First-principles data

* amorphous gallium-zinc oxide (2:1 Ga:Zn), Ga atom (neighbours O at 1.89, 1.90, 2.08 and 2.12 Å; H at 1.63 Å; nearest metal Ga at 2.96 Å; 1.63 Å from the defect) at an O vacancy holding one H (charge -1; as H on metal; the missing O was bonded to 2 Ga and 1 Zn; nearest metals Ga at 1.6 Å, Zn at 1.8 Å, Ga at 3.1 Å, Zn at 3.4 Å and Ga at 3.5 Å): r2SCAN (remark: not checked against measurements; a learned potential made the glass; metals trap two of the electrons; without the cell's charged background, about 0.2 eV higher per unit of positive charge; with the core hole its sign may differ) initial-state Ga 1s binding-energy shift (relative to its element's mean in the defect-free film) 0.46 eV, initial-state Ga 1s binding-energy shift (relative to the same atom without the defect) 0.57 eV
* ZnO:Ta (P6_3mc, N_Ta = 5.9×10²⁰ cm⁻³, substitutional on 1.39% of the Zn sublattice), periodic doping, neutral charge state, lattice vectors held at pristine r2SCAN values, 3m symmetry at the dopant, SOC off: TASK on r²SCAN geometries (remark: not checked against measurements; another form is close in energy, and other methods may prefer it) mean energy of the second-lowest Ta d level in the conduction band (above the valence band edge) 5.71 eV, bottom of the second-lowest Ta d level in the conduction band (above the valence band edge) 5.63 eV, top of the second-lowest Ta d level in the conduction band (above the valence band edge) 5.79 eV, filling of the second-lowest Ta d level in the conduction band 0.0 %, share on Ta of the second-lowest Ta d level in the conduction band 48 %
* hydroxylated m-HfO₂(1̄11) (2.3 terminal OH and 2.3 μ-OH per nm²), gain peak (mostly the C-H stretch of CH3 bonded to C) in the infrared difference spectrum (after less before, reacting groups only, field normal to the surface, 20 cm-1 line width) of the step O-H* + AlEt3 → O-AlEt2* + C2H6, 1.3 nm² surface cell: r²SCAN+rVV10 (remark: not checked against measurements; the product may have lower forms) infrared intensity gained (per cell, as that of one line of the same height) 39 km/mol
* reactant complex of the gas-phase reaction CoCp(CO) + Si(OH)3(Si(OH)3) → Co(Si(OH)3)2Cp(CO), triplet; second reactant: a molecular model of an oxygen vacancy, which is an Si-Si bond; surface modeled: silica: ωB97M-V//ωB97X-D3(BJ) (remark: not checked against measurements) enthalpy at 298 K relative to the separated reactants -49.5 kJ/mol